Simulation summary

a mean-field microkinetic model on rev-vdW-DF2 (worse than guessing on published processes) predicts that thermal ALD of NiSi2 on Si-terminated NiSi2(111) using Ni(iPr-dad)2 followed by SiH4 (doses: 10 Pa for 2 s then 100 Pa for 10 s, with 5 s purges, iPr-dad: 1,4-diisopropyl-1,4-diazabutadiene) (remark: this model missed its lab check; growth from the precursor alone may be false; the model has no sink for the precursor's carbon, so any that stays limits growth; unlimited, CVD-like growth from an endless supply of gas, with solid C favoured) has a net Ni growth per cycle (400 °C) of 0.53 atoms/nm² and a net Si growth per cycle (400 °C) of 1.1 atoms/nm².
a mean-field microkinetic model on optB88-vdW//rev-vdW-DF2 (worse than guessing on published processes) gives thermal-mode ALD of NiSi, step 1 Ni(CO)4, step 2 SiH3Cl, on the NiSi(111) growth surface with both Ni and Si in the terminating layer (doses: 10 Pa for 2 s then 100 Pa for 10 s, with 5 s purges) (remark: this model missed its lab check; growth from the precursor alone may be false; the model has no sink for the precursor's carbon, so any that stays limits growth; unlimited, CVD-like growth from an endless supply of gas, off the film's composition, with solid C favoured) a net Ni growth per cycle (300 °C) of 0.93 atoms/nm², a net Si growth per cycle (300 °C) of 0.028 atoms/nm², a net Ni growth per cycle (400 °C) of 25 atoms/nm² and a net Si growth per cycle (400 °C) of 0.17 atoms/nm².
a mean-field microkinetic model on r2SCAN+rVV10//rev-vdW-DF2 (worse than guessing on published processes) gives thermal ALD of Ni2Si on Ni-terminated δ-Ni2Si(100) (axes b < a < c) from Ni(EtCp)2, then SiHCl3, then H2 (doses: 10 Pa for 2 s then 100 Pa for 10 s then 100 Pa for 10 s, with 5 s purges) (remark: this model missed its lab check; growth from the precursor alone may be false; the model has no sink for the precursor's carbon, so any that stays limits growth; self-limited growth) a net Ni growth per cycle (400 °C) of 0.34 atoms/nm² and a net Si growth per cycle (400 °C) of 0.21 atoms/nm².